Computed values

Ga12Al6O2N13As3 [P3] (far pair) was studied in HSEsol, where its electronic density of states near the Fermi level (within about 0.4 eV) equals 0.073 states/eV per atom.
Al2CO [I-42d] was studied in rVV10 (remark: doubtful: it includes the strain energy of another functional's geometry), where its enthalpy of formation equals -1.40 eV/atom.